Calculated properties

| Crystal | System | Method | Remark | Solute binding energy at the most stable site relative to a substitutional site in bulk WSi2, negative if bound [eV] |
|---|---|---|---|---|
| Cu substituting for W at the (211) twin boundary in C11b WSi2 | solute coverage of one atom per 0.85 nm² | DFT-PBEsol | not checked against measurements | -0.94 |